Computed values

When intermetallic Hf2Pt4InSn [P-3m1, No. 164] is calculated with DFT-r2SCAN, the total magnetic moment per atom is 0.00 μB per atom.
When the gallium bismuth antimonide Ga2BiSb2 [Cmc21, No. 36] is calculated with DFT-r2SCAN, the total magnetic moment per atom is 0.00 μB per atom.